First-principles data

- CuCd2GaSe4 (I-4), on the lattice of CuCd2GaS4: GGA-PBEsol computed minimum direct band gap 0.569 eV
- monoclinic Bi$_{2}$Ba$_{2}$O$_{5}$ (P2$_{1}$/c): HSE formation energy -1.90 eV atom⁻¹